Au3 Pd2 Sn2 (space group C2/m), (100) surface, 9.2 Å thick film by r2SCAN → surface energy 0.86 J/m2
Al4 La1 Y5 (space group P4/mmm), (110) surface, 10.0 Å thick film by HSE12 (remark: doubtful: it includes the strain energy of another functional's geometry) → surface energy 1.09 J/m2
Ca1 Ga1 Ir2 Y1 (space group Imm2), (010) surface, 8.6 Å thick film by r2SCAN → surface energy 1.47 J/m2
Ba1 O5 Sr4 (space group C2/m), (010) surface, 7.3 Å thick film by r2SCAN → surface energy 1.11 J/m2
Pt2 Ru1 (space group I4/mmm), (001) surface, 5.8 Å thick film by HISS (remark: doubtful: it includes the strain energy of another functional's geometry) → surface energy 1.95 J/m2
Ba1 Ge2 Ni1 Ru1 (space group I-4m2), (100) surface, 4.0 Å thick film by r2SCAN → surface energy 1.22 J/m2
In1 S4 Sc8 (space group I4/m), (101) surface, 10.3 Å thick film by r2SCAN → surface energy 1.33 J/m2
VP4 (space group C2/m), (001) surface, 4.9 Å film by r2SCAN-L (remark: doubtful: it includes the strain energy of another functional's geometry) → surface energy 1.46 J/m2